DFT results

formula; symmetry; method; remark; bulk modulus [GPa]
InAlPSb; P2221; PET-MAD-S 1.6 (machine-learned potential); -; 58
Y4CSeS2; P2/m; DFT-PBEsol; -; 100
Pd3Cu; Pm-3m; MACE-MPA-0 (machine-learned potential); -; 155
NbZn2; I4/mmm; HSE03; -; 124
CrRu2; I4/mmm; DFT-PBEsol; -; 315
Be2SnPbP4; I-4; DFT-PBEsol; -; 74
NaRhF6; R-3; CHGNet 0.3.0 (machine-learned potential); -; 19
Au3Cu5; Cmmm; PET-MAD-S 1.6 (machine-learned potential); -; 138
In6NP2As3; P3m1; GFN1-xTB (tight binding); -; 58
MgAg2Cu; I4/mmm; HSE12s; -; 77
HgIn2Se2; R-3m; PET-OMAD-S (machine-learned potential); doubtful: it relaxed to a cell whose proportions differ from the given one's by over 8%; 16
Sc3Pt2Mg; P4/mmm; DFT-PBEsol; -; 90